DFT results

ReSSe, freestanding sheet by DFT-PBE → DOS within ~0.2 eV of EF 0.301 states/eV per atom
InCu₃O₂ (R3̄m, No. 166) by PBE+D3(BJ) → DOS within ~0.2 eV of EF 0.072 states/eV per atom